Simulation summary

According to PET-MAD-S 1.6 (machine-learned potential), Li3Sn2Bi2 (C2/m) has an isotropic shear modulus μ (Hill approximation) of 5.60 GPa and a polycrystalline Young's modulus (Hill) of 14.24 GPa.
At the PET-OMAD-S (machine-learned potential) level, hexagonal CdCu5 (No. 191) shows an isotropic shear modulus μ (Hill approximation) of 47.18 GPa, a polycrystalline Young's modulus (Hill) of 125.2 GPa, an elastic constant C11 of 185.7 GPa, an elastic constant C12 of 92.30 GPa, an elastic constant C13 of 78.89 GPa and an elastic constant C33 of 214.5 GPa.
According to MACE-MPA-0 (machine-learned potential), tetragonal Pb2HfTiO6 (No. 123) has an isotropic shear modulus μ (Hill approximation) of 86.26 GPa, a polycrystalline Young's modulus (Hill) of 221.8 GPa, an elastic constant C11 of 287.1 GPa, an elastic constant C12 of 122.2 GPa, an elastic constant C13 of 108.7 GPa and an elastic constant C33 of 300.1 GPa.
At the PBEsol level, orthorhombic In3GaNAs3 (No. 25) shows an isotropic shear modulus μ (Hill approximation) of 28.47 GPa, a polycrystalline Young's modulus (Hill) of 75.25 GPa, a νH of 0.321, a HV (empirical estimate) of 4.300 GPa, a longitudinal acoustic velocity (polycrystalline average) of 4.290 km s⁻¹ and an aggregate shear-wave velocity VS of 2.201 km s⁻¹.
At the MACE-MPA-0 (machine-learned potential) level, AlSb shows an isotropic shear modulus μ (Hill approximation) of 25.01 GPa, a polycrystalline Young's modulus (Hill) of 64.93 GPa, an elastic constant C11 of 76.27 GPa, an elastic constant C12 of 42.35 GPa, an elastic constant C44 of 32.45 GPa and a νH of 0.298. Experiment gives AlSb (F-43m) a shear modulus of 33 GPa (polycrystal, 298 K), a Young's modulus of 79.4 GPa (zincblende, isotropic polycrystal average), a C11 of 89.39 GPa (sphalerite, 300 K, ultrasonic wave propagation), a C12 of 43.41 GPa (zinc blende, 300 K), a C44 of 41.55 GPa (sphalerite, 300 K, ultrasonic wave propagation) and a Poisson's ratio of 0.33 (zincblende).
At the GFN1-xTB (tight binding) level, Ge-III shows an isotropic shear modulus μ (Hill approximation) of 38.37 GPa, a polycrystalline Young's modulus (Hill) of 94.62 GPa, an energy relative to the P63/mmc phase of 145.0 meV/atom, a νH of 0.233 and a HV (empirical estimate) of 5.793 GPa. In experiments on Ge (Fd-3m), the shear modulus is 55.7 GPa (isotropic average), the Young's modulus is 138 GPa and the Poisson's ratio is 0.279. In experiments on Ge (diamond, Fd-3m), the Knoop hardness is 800 kgf/mm² (298 K).
At the SevenNet-l3i5 (machine-learned potential) level, orthorhombic Hf2ZrNbO8 (No. 38) shows an isotropic shear modulus μ (Hill approximation) of 43.74 GPa, a polycrystalline Young's modulus (Hill) of 120.7 GPa, a νH of 0.380, a longitudinal acoustic velocity (polycrystalline average) of 5.268 km s⁻¹, an aggregate shear-wave velocity VS of 2.320 km s⁻¹ and a ΘD (elastic) of 346.5 K.
At the MACE-MPA-0 (machine-learned potential) level, cubic Fe (No. 225) shows an isotropic shear modulus μ (Hill approximation) of 75.69 GPa, a polycrystalline Young's modulus (Hill) of 162.8 GPa, an elastic constant C11 of 114.3 GPa, an elastic constant C12 of 38.63 GPa, an elastic constant C44 of 120.1 GPa and a νH of 0.075. As measured, Fe (Im-3m) has a Young's modulus of 207 GPa (annealed). As measured, Fe (α, Im-3m) has a Poisson's ratio of 0.28 (293 K). As measured, Fe (α, bcc, Im-3m) has a shear modulus of 84 GPa.
At the LDA level, orthorhombic In3AlP3Sb (No. 38) shows an isotropic shear modulus μ (Hill approximation) of 32.85 GPa, a polycrystalline Young's modulus (Hill) of 84.61 GPa, a νH of 0.288, a HV (empirical estimate) of 4.960 GPa and a longitudinal acoustic velocity (polycrystalline average) of 4.818 km s⁻¹.
At the PBEsol level, tetragonal K4HI3 (No. 123) (lattice parameters set to K4HBr3 values) shows an isotropic shear modulus μ (Hill approximation) of 8.66 GPa, a polycrystalline Young's modulus (Hill) of 23.45 GPa, an elastic constant C11 of 38.74 GPa, an elastic constant C12 of 33.31 GPa and an elastic constant C13 of 7.59 GPa.
At the PBEsol level, cubic BaCl2 (Fm-3m) shows an isotropic shear modulus μ (Hill approximation) of 13.15 GPa, a polycrystalline Young's modulus (Hill) of 34.89 GPa, an elastic constant C11 of 56.66 GPa, an elastic constant C12 of 22.17 GPa and an elastic constant C44 of 10.95 GPa.
According to SevenNet-l3i5 (machine-learned potential), trigonal InGaAl2P4 (No. 156) has an isotropic shear modulus μ (Hill approximation) of 36.54 GPa, a polycrystalline Young's modulus (Hill) of 93.31 GPa, an elastic constant C11 of 120.9 GPa, an elastic constant C12 of 45.47 GPa, an elastic constant C13 of 36.97 GPa and an elastic constant C33 of 148.3 GPa.